Relaxed structures from a DFT study of Zn substituting for Ti at the (131) twin boundary in C54 TiSi2

They can include metastable forms and reference structures, such as a clean host or a free molecule. Learned potentials proposed many of the starting structures, and made any amorphous part.

A periodic cell (Si96Ti47Zn), relaxed in r2SCAN with the first 24 atoms held:
144
Lattice="6.2638 7.4844 0 -3.5063 7.4844 0 0 0 27.4326" pbc="T T T"
Ti 1.402 2.964 0.413
Si 0.336 5.353 0.404
Si -0.906 8.06 0.448
Si 3.979 8.061 0.448
Ti 2.78 10.448 0.413
Si 1.715 12.837 0.404
Si 0.205 0.773 0.925
Si 1.583 8.257 0.925
Ti -2.142 5.871 0.962
Ti 2.743 5.87 0.962
Si -1.057 3.393 1.124
Si 0.322 10.877 1.124
Si 1.327 4.375 25.55
Ti 0.109 6.912 25.626
Ti 4.994 6.912 25.626
Si 2.706 11.86 25.55
Si -0.995 9.371 25.68
Si 3.89 9.371 25.68
Si -2.344 6.435 25.895
Si 2.541 6.435 25.895
Si 0.037 1.687 26.008
Si 1.417 9.171 26.008
Ti -1.098 4.062 26.09
Ti 0.281 11.545 26.09
Ti 0.249 6.973 2.624
Ti 5.132 6.968 2.616
Si 1.449 4.502 2.731
Si -0.925 9.432 2.666
Si 3.958 9.426 2.656
Si 2.827 11.981 2.721
Ti 0.145 2.376 3.228
Si -1 4.832 3.221
Si 3.884 4.83 3.227
Ti 1.525 9.858 3.231
Si -2.201 7.368 3.286
Si 2.687 7.366 3.292
Si 2.799 13.471 4.94
Ti 2.6 3.521 4.991
Si 1.423 6.001 4.963
Si 0.269 8.524 5.011
Si 5.154 8.515 4.993
Ti 3.978 10.994 4.973
Ti -1.022 6.385 5.521
Ti 3.866 6.382 5.534
Si 2.706 8.849 5.497
Si -2.176 8.857 5.49
Si 0.158 3.906 5.552
Si 1.539 11.385 5.557
Si -1.122 2.496 7.176
Si -2.288 5.015 7.247
Ti -3.449 7.497 7.22
Si 0.265 9.996 7.215
Si 2.604 5.057 7.301
Ti 1.433 7.527 7.272
Ti 1.323 2.914 7.832
Si 0.152 5.394 7.779
Ti 2.701 10.374 7.822
Si 1.532 12.863 7.791
Si -1.02 7.93 7.868
Si 3.881 7.9 7.857
Si -2.296 6.409 9.342
Si -0.056 1.557 9.403
Ti -1.124 4.032 9.503
Si 2.605 6.541 9.542
Ti 0.265 11.539 9.54
Si 1.424 9.047 9.584
Si -0.99 9.407 10.021
Si 1.328 4.442 10.111
Ti 0.132 6.91 10.145
Si 3.85 9.392 10.085
Si 2.703 11.903 10.143
Ti 5.052 6.897 10.177
Zn -2.335 7.876 11.452
Si 0.028 3.205 11.792
Si 1.415 10.557 11.832
Ti 2.646 8.077 11.906
Si -1.11 5.58 11.982
Si 3.743 5.596 11.984
Si 1.344 5.825 12.324
Si 0.112 8.521 12.256
Si 5.197 8.552 12.298
Si 2.693 13.236 12.337
Ti 2.457 3.419 12.399
Ti 3.867 10.9 12.376
Si 0.992 2.044 14.047
Ti -0.03 4.53 14.129
Si 2.405 9.582 14.12
Ti 1.333 11.983 14.142
Si -1.216 6.915 14.185
Si 3.622 6.907 14.184
Si 1.179 6.675 14.724
Ti 0.006 9.1 14.727
Ti 4.867 9.081 14.736
Si 2.524 14.177 14.667
Si 2.415 4.074 14.867
Si 3.798 11.53 14.856
Ti -2.385 7.993 16.327
Si -0.066 2.983 16.436
Si -1.202 5.541 16.364
Si 3.668 5.523 16.403
Ti 2.5 7.991 16.38
Si 1.308 10.464 16.472
Ti 2.61 12.599 16.948
Ti 1.224 5.101 16.991
Si 0.062 7.59 17.04
Si 4.951 7.595 17.033
Si -1.134 10.131 16.956
Si 3.757 10.132 16.963
Si -0.043 1.495 18.687
Ti -1.218 3.971 18.709
Si 2.488 6.449 18.748
Si -2.396 6.454 18.725
Si 1.335 8.978 18.698
Ti 0.151 11.447 18.72
Si 0.05 6.115 19.243
Si 4.94 6.109 19.231
Si 1.218 3.579 19.303
Ti -1.107 8.588 19.269
Ti 3.781 8.586 19.268
Si 2.602 11.072 19.292
Si 2.499 4.986 20.942
Si 3.88 12.473 20.936
Ti 1.322 7.458 20.995
Ti 6.207 7.458 20.985
Si 0.16 9.931 21.024
Si 5.046 9.932 21.02
Si 1.23 2.102 21.526
Si 2.608 9.588 21.521
Ti 0.059 4.588 21.558
Si -1.119 7.066 21.59
Si 3.768 7.066 21.589
Ti 1.44 12.072 21.555
Ti 3.88 10.944 23.246
Ti 2.501 3.457 23.252
Si 1.35 5.944 23.283
Si 0.154 8.46 23.254
Si 5.039 8.462 23.25
Si 2.728 13.431 23.279
Si 0.054 3.071 23.841
Si -1.083 5.588 23.777
Si 3.803 5.587 23.777
Si 1.436 10.555 23.839
Ti -2.283 8.085 23.87
Ti 2.603 8.084 23.87

A periodic cell (Si96Ti47Zn), relaxed in r2SCAN with the first 24 atoms held:
144
Lattice="6.2638 7.4844 0 -3.5063 7.4844 0 0 0 27.4326" pbc="T T T"
Ti 1.402 2.964 0.413
Si 0.336 5.353 0.404
Si -0.906 8.06 0.448
Si 3.979 8.061 0.448
Ti 2.78 10.448 0.413
Si 1.715 12.837 0.404
Si 0.205 0.773 0.925
Si 1.583 8.257 0.925
Ti -2.142 5.871 0.962
Ti 2.743 5.87 0.962
Si -1.057 3.393 1.124
Si 0.322 10.877 1.124
Si 1.327 4.375 25.55
Ti 0.109 6.912 25.626
Ti 4.994 6.912 25.626
Si 2.706 11.86 25.55
Si -0.995 9.371 25.68
Si 3.89 9.371 25.68
Si -2.344 6.435 25.895
Si 2.541 6.435 25.895
Si 0.037 1.687 26.008
Si 1.417 9.171 26.008
Ti -1.098 4.062 26.09
Ti 0.281 11.545 26.09
Ti 0.253 6.971 2.62
Ti 5.138 6.969 2.619
Si 1.454 4.499 2.73
Si -0.921 9.429 2.663
Si 3.963 9.427 2.663
Si 2.832 11.982 2.725
Ti 0.151 2.373 3.224
Si -0.995 4.83 3.221
Si 3.891 4.83 3.224
Ti 1.53 9.857 3.224
Si -2.196 7.364 3.286
Si 2.69 7.364 3.288
Ti 2.608 3.515 4.98
Si 1.431 5.991 4.957
Si 0.279 8.516 4.999
Si 5.163 8.515 4.998
Ti 3.986 10.995 4.975
Si 2.809 13.47 4.95
Ti -1.014 6.382 5.521
Ti 3.874 6.381 5.526
Si -2.165 8.855 5.489
Si 2.717 8.852 5.497
Si 0.165 3.899 5.552
Si 1.546 11.381 5.558
Si -1.104 2.496 7.198
Ti -3.432 7.505 7.233
Si 0.277 9.983 7.206
Si -2.272 5.031 7.274
Si 2.614 5.041 7.282
Ti 1.45 7.514 7.253
Ti 1.341 2.901 7.806
Si 0.169 5.384 7.775
Si -0.997 7.903 7.84
Si 3.896 7.899 7.845
Ti 2.716 10.377 7.816
Si 1.551 12.867 7.787
Si 0.061 1.538 9.516
Ti -1.102 4.025 9.498
Si -2.27 6.49 9.475
Si 2.625 6.517 9.505
Ti 0.276 11.513 9.511
Si 1.447 9.034 9.568
Si -0.994 9.392 10.043
Si 3.89 9.384 10.043
Si 1.343 4.422 10.084
Ti 0.168 6.891 10.141
Si 2.722 11.898 10.114
Ti 5.066 6.896 10.162
Si 0.067 3.095 11.736
Ti -2.194 7.998 11.751
Ti 2.688 8.044 11.838
Si 1.421 10.546 11.778
Si -1.13 5.537 11.894
Si 3.762 5.58 11.946
Si 1.343 5.806 12.275
Si 5.165 8.53 12.269
Si 2.728 13.278 12.33
Ti 2.494 3.385 12.416
Si 0.233 8.501 12.364
Ti 3.854 10.879 12.383
Si 0.932 1.948 13.958
Si 2.334 9.494 14.037
Ti -0.036 4.5 14.099
Si 3.577 6.927 14.135
Si -1.29 7.045 14.059
Ti 1.313 11.977 14.115
Si 1.163 6.668 14.674
Ti 4.813 9.094 14.75
Si 2.471 14.178 14.705
Si 2.384 4.186 14.843
Si 3.777 11.524 14.849
Zn -0.059 9.172 14.962
Si -1.222 5.577 16.283
Si -0.088 2.988 16.422
Si 3.664 5.541 16.418
Ti -2.396 7.996 16.355
Ti 2.47 8.011 16.385
Si 1.318 10.498 16.556
Ti 2.604 12.621 16.946
Ti 1.205 5.112 16.962
Si 4.93 7.618 17.037
Si 3.745 10.159 16.951
Si 0.048 7.526 17.148
Si -1.202 10.169 17.064
Si -0.055 1.505 18.698
Ti -1.228 3.978 18.71
Si -2.402 6.453 18.727
Si 1.318 9.006 18.689
Ti 0.146 11.465 18.732
Si 2.478 6.455 18.754
Si 4.931 6.129 19.235
Si 1.205 3.593 19.319
Si 0.037 6.116 19.252
Ti -1.119 8.589 19.279
Ti 3.766 8.601 19.259
Si 2.598 11.086 19.296
Si 2.493 4.996 20.949
Si 3.875 12.479 20.944
Ti 1.318 7.46 20.999
Ti 6.204 7.462 20.991
Si 0.152 9.934 21.032
Si 5.04 9.933 21.023
Si 1.222 2.106 21.535
Si 2.6 9.593 21.523
Ti 0.053 4.592 21.563
Si -1.123 7.07 21.596
Si 3.763 7.075 21.593
Ti 1.433 12.077 21.553
Ti 3.877 10.945 23.247
Ti 2.497 3.461 23.252
Si 1.344 5.945 23.29
Si 0.15 8.464 23.257
Si 5.036 8.466 23.251
Si 2.724 13.431 23.281
Si 0.052 3.072 23.846
Si -1.088 5.587 23.782
Si 3.799 5.591 23.776
Si 1.431 10.558 23.84
Ti -2.287 8.086 23.872
Ti 2.599 8.086 23.869

A periodic cell (Si96Ti47Zn), relaxed in r2SCAN with the first 24 atoms held:
144
Lattice="6.2638 7.4844 0 -3.5063 7.4844 0 0 0 27.4326" pbc="T T T"
Ti 1.402 2.964 0.413
Si 0.336 5.353 0.404
Si -0.906 8.06 0.448
Si 3.979 8.061 0.448
Ti 2.78 10.448 0.413
Si 1.715 12.837 0.404
Si 0.205 0.773 0.925
Si 1.583 8.257 0.925
Ti -2.142 5.871 0.962
Ti 2.743 5.87 0.962
Si -1.057 3.393 1.124
Si 0.322 10.877 1.124
Si 1.327 4.375 25.55
Ti 0.109 6.912 25.626
Ti 4.994 6.912 25.626
Si 2.706 11.86 25.55
Si -0.995 9.371 25.68
Si 3.89 9.371 25.68
Si -2.344 6.435 25.895
Si 2.541 6.435 25.895
Si 0.037 1.687 26.008
Si 1.417 9.171 26.008
Ti -1.098 4.062 26.09
Ti 0.281 11.545 26.09
Ti 0.274 6.974 2.626
Ti 5.158 6.975 2.626
Si 1.474 4.5 2.733
Si -0.903 9.431 2.667
Si 3.983 9.432 2.669
Si 2.851 11.987 2.734
Ti 0.172 2.377 3.22
Si -0.971 4.834 3.214
Si 3.914 4.838 3.22
Ti 1.551 9.864 3.221
Si -2.171 7.366 3.28
Si 2.713 7.37 3.283
Ti 2.654 3.523 4.985
Si 1.477 5.995 4.951
Si 0.322 8.52 4.994
Si 5.207 8.527 5.006
Ti 4.032 11.013 4.986
Si 2.853 13.486 4.96
Si 0.212 3.908 5.55
Ti -0.967 6.391 5.518
Ti 3.916 6.397 5.529
Si -2.122 8.864 5.489
Si 2.763 8.873 5.49
Si 1.593 11.397 5.551
Si -1.038 2.52 7.21
Ti -3.373 7.527 7.248
Ti 1.523 7.517 7.229
Si 0.35 9.992 7.199
Si 2.68 5.044 7.279
Si -2.205 5.057 7.287
Ti 1.41 2.905 7.8
Si 0.239 5.395 7.768
Si -0.923 7.904 7.818
Si 3.956 7.926 7.84
Ti 2.783 10.406 7.821
Si 1.618 12.889 7.795
Ti -0.999 4.07 9.532
Si 2.706 6.537 9.492
Si -2.194 6.553 9.503
Si 1.528 9.033 9.54
Ti 0.369 11.51 9.511
Si 0.15 1.591 9.567
Si -0.901 9.338 9.93
Si 1.425 4.479 10.015
Si 3.984 9.435 10.045
Si 2.82 11.966 10.133
Ti 0.253 6.906 10.15
Ti 5.136 6.932 10.171
Si 1.606 10.518 11.686
Si 0.16 3.158 11.797
Ti 2.813 8.047 11.786
Ti -2.067 8.113 11.834
Si 3.832 5.615 11.941
Si -1.086 5.621 11.955
Zn 2.686 3.303 12.216
Si 0.431 8.373 12.344
Si 5.277 8.577 12.294
Si 2.782 13.344 12.334
Si 1.382 5.885 12.378
Ti 3.93 10.921 12.4
Si 2.265 9.497 13.997
Si 0.861 2.04 14.086
Si 3.489 6.878 14.145
Ti 1.275 11.966 14.095
Ti -0.142 4.515 14.151
Si -1.375 6.912 14.17
Si 1.025 6.689 14.746
Ti -0.168 9.14 14.664
Ti 4.724 9.061 14.746
Si 2.403 14.164 14.722
Si 2.284 4.04 14.825
Si 3.695 11.52 14.864
Si -1.315 5.513 16.384
Si 3.56 5.506 16.368
Ti -2.501 7.959 16.393
Ti 2.394 7.972 16.373
Si -0.185 2.959 16.458
Si 1.2 10.435 16.451
Si -1.239 10.12 16.947
Ti 1.121 5.097 16.979
Si -0.043 7.591 17.035
Si 4.836 7.568 17.042
Si 3.646 10.117 16.962
Ti 2.496 12.575 16.959
Si -0.13 1.485 18.686
Ti -1.3 3.955 18.712
Si -2.482 6.432 18.736
Si 2.413 6.432 18.732
Si 1.257 8.973 18.682
Ti 0.078 11.437 18.706
Si -0.025 6.108 19.231
Si 4.859 6.1 19.245
Si 1.144 3.572 19.298
Ti -1.189 8.578 19.262
Ti 3.697 8.573 19.275
Si 2.521 11.059 19.3
Si 2.445 4.978 20.933
Si 3.824 12.465 20.939
Ti 6.154 7.449 20.989
Ti 1.272 7.452 20.984
Si 0.104 9.921 21.013
Si 4.992 9.921 21.019
Si 1.177 2.097 21.529
Si 2.557 9.584 21.53
Ti 0.008 4.582 21.557
Si -1.168 7.061 21.59
Si 3.717 7.056 21.596
Ti 1.386 12.063 21.561
Ti 2.474 3.453 23.245
Si 0.127 8.458 23.248
Ti 3.854 10.937 23.248
Si 1.32 5.939 23.276
Si 5.012 8.457 23.25
Si 2.7 13.421 23.281
Si 0.032 3.068 23.844
Si -1.106 5.586 23.779
Si 3.778 5.586 23.779
Si 1.41 10.553 23.844
Ti -2.307 8.081 23.873
Ti 2.577 8.081 23.873

A periodic cell (Si96Ti47Zn), relaxed in r2SCAN with the first 24 atoms held:
144
Lattice="6.2638 7.4844 0 -3.5063 7.4844 0 0 0 27.4326" pbc="T T T"
Ti 1.402 2.964 0.413
Si 0.336 5.353 0.404
Si -0.906 8.06 0.448
Si 3.979 8.061 0.448
Ti 2.78 10.448 0.413
Si 1.715 12.837 0.404
Si 0.205 0.773 0.925
Si 1.583 8.257 0.925
Ti -2.142 5.871 0.962
Ti 2.743 5.87 0.962
Si -1.057 3.393 1.124
Si 0.322 10.877 1.124
Si 1.327 4.375 25.55
Ti 0.109 6.912 25.626
Ti 4.994 6.912 25.626
Si 2.706 11.86 25.55
Si -0.995 9.371 25.68
Si 3.89 9.371 25.68
Si -2.344 6.435 25.895
Si 2.541 6.435 25.895
Si 0.037 1.687 26.008
Si 1.417 9.171 26.008
Ti -1.098 4.062 26.09
Ti 0.281 11.545 26.09
Ti 0.272 6.98 2.627
Ti 5.157 6.98 2.624
Si 1.471 4.509 2.734
Si -0.905 9.437 2.668
Si 3.981 9.437 2.668
Si 2.851 11.992 2.733
Ti 0.171 2.385 3.219
Si -0.972 4.842 3.217
Si 3.913 4.842 3.215
Ti 1.549 9.869 3.218
Si -2.174 7.377 3.28
Si 2.711 7.377 3.281
Ti 2.647 3.538 4.981
Si 1.471 6.011 4.953
Si 0.318 8.535 4.997
Si 5.203 8.537 5.001
Ti 4.027 11.022 4.984
Si 2.85 13.498 4.956
Ti -0.97 6.408 5.52
Ti 3.913 6.406 5.516
Si -2.123 8.881 5.489
Si 2.76 8.878 5.484
Si 1.586 11.409 5.546
Si 0.208 3.928 5.552
Si -1.037 2.53 7.198
Ti -3.371 7.541 7.242
Ti 1.512 7.544 7.242
Si 0.34 10.014 7.2
Si -2.211 5.078 7.289
Si 2.675 5.076 7.279
Ti 1.405 2.936 7.803
Si 0.234 5.423 7.776
Si -0.93 7.937 7.832
Si 3.956 7.928 7.832
Ti 2.785 10.415 7.788
Si 1.61 12.905 7.765
Si 0.146 1.581 9.524
Ti -1.032 4.084 9.5
Si 2.698 6.545 9.502
Si -2.183 6.567 9.507
Si 1.523 9.084 9.53
Ti 0.357 11.562 9.495
Si 3.975 9.443 10.006
Si -0.912 9.453 10.037
Si 1.423 4.471 10.1
Si 2.802 11.974 10.088
Ti 5.135 6.938 10.175
Ti 0.258 6.955 10.175
Si 1.53 10.578 11.644
Si 0.133 3.181 11.745
Ti -2.055 8.11 11.798
Ti 2.83 8.079 11.785
Si -1.066 5.618 11.922
Si 3.818 5.6 11.913
Si 5.286 8.619 12.235
Si 0.403 8.584 12.341
Ti 3.942 10.916 12.342
Si 2.821 13.37 12.341
Ti 2.56 3.424 12.403
Si 1.406 5.839 12.358
Si 0.89 1.995 14.012
Si 2.269 9.327 13.995
Ti -0.097 4.488 14.101
Si -1.362 6.897 14.125
Si 3.419 7.02 14.114
Zn 1.166 11.756 14.246
Si 2.399 14.14 14.639
Ti 4.753 9.062 14.729
Si 1.021 6.663 14.759
Ti -0.15 9.063 14.785
Si 3.721 11.492 14.845
Si 2.256 3.965 14.921
Si -1.295 5.498 16.337
Ti -2.492 7.952 16.336
Si -0.169 2.955 16.428
Ti 2.405 7.953 16.392
Si 3.562 5.522 16.495
Si 1.202 10.339 16.611
Si 3.654 10.115 16.923
Ti 2.507 12.546 16.93
Ti 1.147 5.082 16.969
Si 4.858 7.575 17.02
Si -1.235 10.098 16.991
Si -0.046 7.559 17.059
Si -0.117 1.472 18.684
Ti -1.3 3.938 18.688
Si -2.474 6.412 18.709
Si 1.259 8.938 18.723
Ti 0.081 11.411 18.738
Si 2.417 6.413 18.76
Si 4.872 6.081 19.234
Si 1.141 3.555 19.315
Si -0.02 6.078 19.25
Ti -1.188 8.545 19.286
Ti 3.714 8.557 19.276
Si 2.533 11.042 19.294
Si 2.445 4.966 20.946
Si 3.831 12.453 20.929
Ti 1.272 7.43 20.999
Ti 6.159 7.439 20.974
Si 0.108 9.902 21.03
Si 4.992 9.914 21.014
Si 1.18 2.086 21.535
Si 2.561 9.564 21.535
Ti 0.011 4.569 21.566
Si -1.169 7.044 21.602
Si 3.725 7.044 21.597
Ti 1.391 12.051 21.554
Si 5.015 8.449 23.249
Ti 3.855 10.932 23.245
Ti 2.475 3.445 23.252
Si 1.322 5.928 23.289
Si 0.129 8.447 23.258
Si 2.7 13.417 23.274
Si 0.031 3.062 23.846
Si -1.106 5.582 23.782
Si 3.781 5.579 23.778
Si 1.412 10.548 23.844
Ti -2.307 8.075 23.875
Ti 2.581 8.076 23.872

A periodic cell (Si96Ti47Zn), relaxed in r2SCAN with the first 24 atoms held:
144
Lattice="6.2638 7.4844 0 -3.5063 7.4844 0 0 0 27.4326" pbc="T T T"
Ti 1.402 2.964 0.413
Si 0.336 5.353 0.404
Si -0.906 8.06 0.448
Si 3.979 8.061 0.448
Ti 2.78 10.448 0.413
Si 1.715 12.837 0.404
Si 0.205 0.773 0.925
Si 1.583 8.257 0.925
Ti -2.142 5.871 0.962
Ti 2.743 5.87 0.962
Si -1.057 3.393 1.124
Si 0.322 10.877 1.124
Si 1.327 4.375 25.55
Ti 0.109 6.912 25.626
Ti 4.994 6.912 25.626
Si 2.706 11.86 25.55
Si -0.995 9.371 25.68
Si 3.89 9.371 25.68
Si -2.344 6.435 25.895
Si 2.541 6.435 25.895
Si 0.037 1.687 26.008
Si 1.417 9.171 26.008
Ti -1.098 4.062 26.09
Ti 0.281 11.545 26.09
Ti 0.244 6.971 2.62
Ti 5.13 6.972 2.62
Si 1.446 4.5 2.728
Si -0.929 9.43 2.663
Si 3.956 9.43 2.665
Si 2.825 11.984 2.728
Ti 0.143 2.374 3.229
Si -1.004 4.829 3.228
Si 3.882 4.83 3.226
Ti 1.522 9.858 3.229
Si -2.203 7.367 3.291
Si 2.681 7.366 3.289
Ti 2.591 3.515 4.982
Si 1.415 5.991 4.959
Si 0.26 8.52 5.004
Si 5.146 8.52 5.007
Ti 3.97 11.001 4.985
Si 2.793 13.476 4.961
Ti -1.029 6.382 5.53
Ti 3.856 6.382 5.527
Si -2.187 8.855 5.5
Si 2.699 8.852 5.497
Si 0.15 3.901 5.563
Si 1.527 11.385 5.561
Si -1.128 2.5 7.205
Si 0.248 9.982 7.202
Si -2.295 5.039 7.288
Si 2.588 5.038 7.284
Ti -3.458 7.512 7.258
Ti 1.426 7.513 7.256
Ti 1.311 2.897 7.826
Si 0.142 5.382 7.79
Ti 2.689 10.381 7.813
Si 1.521 12.866 7.786
Si -1.017 7.907 7.857
Si 3.867 7.904 7.852
Si 0.022 1.544 9.547
Ti -1.129 4.038 9.528
Si -2.289 6.517 9.52
Si 2.594 6.509 9.514
Si 1.4 9.028 9.539
Ti 0.246 11.514 9.511
Si 3.833 9.394 10.037
Si 1.318 4.418 10.11
Ti 0.152 6.893 10.136
Ti 5.028 6.89 10.133
Si -1.052 9.382 10.057
Si 2.691 11.902 10.102
Si 0.053 3.117 11.838
Si 1.428 10.595 11.806
Si 3.738 5.601 11.931
Ti -2.247 8.06 11.928
Ti 2.644 8.058 11.868
Si -1.131 5.616 11.952
Si 0.217 8.549 12.191
Si 5.074 8.555 12.152
Si 2.693 13.268 12.246
Ti 2.48 3.442 12.345
Si 1.336 5.818 12.284
Ti 3.846 10.92 12.373
Si 1.026 2.145 14.069
Ti -0.038 4.536 14.117
Si -1.249 6.897 14.129
Si 3.645 6.912 14.136
Si 2.39 9.602 14.096
Ti 1.34 12.01 14.115
Si 2.57 14.254 14.551
Si 1.145 6.714 14.658
Ti -0.025 9.093 14.693
Ti 4.878 9.101 14.68
Si 2.408 4.054 14.834
Si 3.785 11.585 14.822
Si 3.677 5.551 16.341
Ti 2.512 8.011 16.319
Si -0.135 3.057 16.431
Si -1.185 5.467 16.388
Si 1.308 10.484 16.437
Zn -2.367 7.952 16.582
Si -1.113 10.171 16.938
Ti 2.614 12.628 16.948
Ti 1.228 5.104 16.954
Si 0.122 7.573 17.047
Si 4.92 7.602 17.035
Si 3.743 10.152 16.956
Ti -1.209 3.965 18.722
Si 2.502 6.463 18.718
Si 1.351 9.004 18.665
Ti 0.172 11.473 18.694
Si -0.049 1.54 18.799
Si -2.385 6.375 18.851
Si 0.06 6.122 19.214
Si 4.946 6.143 19.212
Ti -1.092 8.579 19.248
Ti 3.8 8.602 19.244
Si 1.241 3.605 19.292
Si 2.605 11.085 19.298
Si 2.509 5.003 20.933
Ti 6.217 7.449 21.002
Ti 1.327 7.466 20.97
Si 0.164 9.936 21.005
Si 5.051 9.928 21.037
Si 3.89 12.462 20.962
Si 1.236 2.098 21.523
Si 2.613 9.59 21.518
Ti 0.075 4.585 21.562
Si -1.104 7.066 21.589
Si 3.772 7.074 21.587
Ti 1.443 12.075 21.551
Ti 2.505 3.463 23.237
Si 0.161 8.464 23.249
Si 1.352 5.952 23.277
Si 5.043 8.457 23.258
Ti 3.884 10.94 23.25
Si 2.729 13.427 23.287
Si 0.062 3.069 23.843
Si -1.078 5.584 23.78
Si 3.805 5.59 23.774
Si 1.437 10.557 23.839
Ti -2.277 8.083 23.866
Ti 2.606 8.087 23.867

A periodic cell (Si96Ti47Zn), relaxed in r2SCAN with the first 24 atoms held:
144
Lattice="6.2638 7.4844 0 -3.5063 7.4844 0 0 0 27.4326" pbc="T T T"
Ti 1.402 2.964 0.413
Si 0.336 5.353 0.404
Si -0.906 8.06 0.448
Si 3.979 8.061 0.448
Ti 2.78 10.448 0.413
Si 1.715 12.837 0.404
Si 0.205 0.773 0.925
Si 1.583 8.257 0.925
Ti -2.142 5.871 0.962
Ti 2.743 5.87 0.962
Si -1.057 3.393 1.124
Si 0.322 10.877 1.124
Si 1.327 4.375 25.55
Ti 0.109 6.912 25.626
Ti 4.994 6.912 25.626
Si 2.706 11.86 25.55
Si -0.995 9.371 25.68
Si 3.89 9.371 25.68
Si -2.344 6.435 25.895
Si 2.541 6.435 25.895
Si 0.037 1.687 26.008
Si 1.417 9.171 26.008
Ti -1.098 4.062 26.09
Ti 0.281 11.545 26.09
Ti 0.248 6.971 2.624
Ti 5.134 6.968 2.626
Si 1.447 4.499 2.73
Si -0.93 9.428 2.661
Si 3.961 9.424 2.659
Si 2.827 11.978 2.724
Ti 0.144 2.374 3.24
Si -1.003 4.832 3.228
Si 3.882 4.824 3.223
Ti 1.523 9.85 3.224
Si -2.197 7.365 3.295
Si 2.684 7.361 3.287
Ti 2.59 3.504 4.982
Si 1.416 5.987 4.955
Si 0.262 8.514 5.006
Si 5.151 8.51 5.01
Ti 3.985 10.991 4.979
Si 2.804 13.467 4.957
Ti 3.862 6.368 5.524
Si -2.186 8.849 5.519
Si 2.702 8.844 5.483
Si 1.536 11.363 5.528
Si 0.157 3.905 5.568
Ti -1.028 6.382 5.556
Si -1.11 2.511 7.211
Si 0.253 9.987 7.197
Si -2.291 5.043 7.317
Si 2.585 5.048 7.293
Ti -3.453 7.491 7.274
Ti 1.438 7.514 7.266
Si 1.527 12.757 7.638
Si 0.147 5.382 7.815
Si 3.853 7.948 7.759
Ti 2.706 10.369 7.829
Ti 1.322 2.903 7.855
Si -1.01 7.924 7.889
Ti -1.139 4.014 9.539
Si -2.256 6.494 9.505
Si 2.531 6.473 9.471
Ti 0.25 11.533 9.514
Si 0.037 1.529 9.611
Si 1.4 9.019 9.552
Zn 4.996 6.697 9.835
Si -1.042 9.393 10.066
Si 3.798 9.43 10.091
Si 2.712 11.824 10.145
Si 1.31 4.41 10.163
Ti 0.145 6.893 10.17
Si 0.027 3.078 11.909
Ti -2.237 8.088 11.949
Ti 2.635 8.065 11.934
Si 1.417 10.606 11.865
Si -1.128 5.612 11.988
Si 3.739 5.644 12.004
Si 5.082 8.446 12.121
Si 0.209 8.541 12.182
Si 1.331 5.798 12.308
Ti 2.471 3.444 12.369
Ti 3.841 10.939 12.389
Si 2.753 13.334 12.391
Si 2.431 9.616 14.136
Ti 1.362 12.035 14.118
Si 1.063 2.143 14.152
Ti -0.023 4.538 14.158
Si -1.233 6.925 14.193
Si 3.659 6.942 14.193
Si 1.176 6.729 14.653
Ti 0.025 9.113 14.682
Ti 4.915 9.129 14.657
Si 2.539 14.197 14.727
Si 2.442 4.11 14.844
Si 3.811 11.594 14.858
Si -1.202 5.555 16.398
Si 3.69 5.551 16.398
Ti -2.371 8.012 16.368
Ti 2.509 8.011 16.362
Si -0.067 2.997 16.458
Si 1.314 10.474 16.464
Si 3.767 10.149 16.946
Si -1.123 10.158 16.947
Ti 1.238 5.128 16.953
Si 0.073 7.617 17.019
Si 4.957 7.623 17.024
Ti 2.613 12.604 16.97
Si -0.038 1.508 18.692
Ti -1.217 3.978 18.712
Si -2.392 6.463 18.739
Si 2.491 6.463 18.736
Si 1.339 8.993 18.688
Ti 0.163 11.467 18.709
Si 0.055 6.124 19.23
Si 4.94 6.127 19.232
Si 1.226 3.597 19.29
Ti -1.101 8.6 19.259
Ti 3.783 8.602 19.259
Si 2.604 11.081 19.291
Si 2.503 4.997 20.933
Si 3.882 12.479 20.936
Ti 1.325 7.466 20.987
Ti 6.21 7.468 20.988
Si 0.162 9.941 21.017
Si 5.046 9.941 21.02
Si 1.23 2.112 21.519
Si 2.609 9.595 21.521
Ti 0.063 4.597 21.551
Si -1.115 7.074 21.586
Si 3.769 7.074 21.587
Ti 1.442 12.081 21.552
Ti 2.503 3.463 23.245
Si 0.156 8.467 23.248
Si 5.041 8.467 23.25
Ti 3.881 10.947 23.247
Si 1.351 5.95 23.279
Si 2.729 13.435 23.279
Si 0.057 3.075 23.838
Si -1.081 5.592 23.774
Si 3.804 5.591 23.775
Si 1.435 10.559 23.838
Ti -2.281 8.088 23.869
Ti 2.604 8.088 23.869
